Computed values

cubic ZrN (+0.5% uniaxial strain parallel to [110]) was studied in DFT-PBEsol, where its λ_e-ph equals 0.697 and its mean free path of electrons at 300 K equals 6.022 nm. Measurements on unstrained ZrN (Fm-3m) find an electron–phonon coupling constant of 0.67.
Pt [Fm-3m] (-2.4% uniaxial strain along [110], other dimensions held) was studied in DFT-r2SCAN, where its λ_e-ph equals 0.632 and its mean free path of electrons at 300 K equals 5.818 nm. As measured, unstrained Pt (Fm-3m) has an electron–phonon coupling constant of 0.6 (empirical, from tunnelling, Tc and specific heat).
NbP [Cmcm] was studied in DFT-PBEsol, where its λ_e-ph equals 0.574 and its mean free path of electrons at 300 K equals 4.830 nm.
Within DFT-r2SCAN, B2 ZnCu (P = 4 GPa) is found to have a λ_e-ph of 0.273 and a mean free path of electrons at 300 K of 20.25 nm.
rock-salt LuS [Fm-3m] was studied in DFT-r2SCAN, where its λ_e-ph equals 0.898 and its mean free path of electrons at 300 K equals 3.519 nm.
α-Ti (under biaxial strain of -3.6% in the (0001) plane, other dimensions fixed) was studied in DFT-r2SCAN (remark: doubtful), where its λ_e-ph equals 0.499. Experiment gives unstrained Ti (P63/mmc) an electron–phonon coupling constant of 0.38 (by McMillan's formula, from Tc and Debye temperature, mu* = 0.13).
Within DFT-r2SCAN, TiN is found to have a λ_e-ph of 0.761 and a mean free path of electrons at 300 K of 3.700 nm.
rocksalt YAs was studied in DFT-r2SCAN (remark: doubtful), where its λ_e-ph equals 0.086 and its mean free path of electrons at 300 K equals 31.92 nm.
Within DFT-PBEsol, L12 SnPt3 (P = 2 GPa) is found to have a λ_e-ph of 0.237 and a mean free path of electrons at 300 K of 6.794 nm.
ordered Ta0.5Nb0.5W [F-43m] (fixed TaW2Mo cell) was studied in DFT-PBEsol, where its λ_e-ph equals 0.373.
Within DFT-PBEsol, WNbC [Pmn2_1] (fixed VWC cell) is found to have a λ_e-ph of 0.363 and a mean free path of electrons at 300 K of 9.001 nm.
Within DFT-PBEsol, NbW [Cmme] is found to have a λ_e-ph of 0.327 and a mean free path of electrons at 300 K of 12.13 nm.
Within DFT-r2SCAN, Ir (P = 10 GPa) is found to have a λ_e-ph of 0.397 and a mean free path of electrons at 300 K of 9.595 nm. In experiments on Ir (Fm-3m) at ambient pressure, the electron–phonon coupling constant is 0.34 (by McMillan's formula).
CsCl-type RuSc was studied in DFT-PBEsol, where its λ_e-ph equals 0.425 and its mean free path of electrons at 300 K equals 9.425 nm.
Within DFT-PBEsol, A15 Ta3Sb is found to have a λ_e-ph of 0.326 and a mean free path of electrons at 300 K of 6.351 nm.
Within DFT-PBEsol, body-centered cubic K is found to have a λ_e-ph of 0.125 and a mean free path of electrons at 300 K of 37.60 nm. When it is measured, the electron–phonon coupling constant is 0.13 (recommended thermodynamic lambda).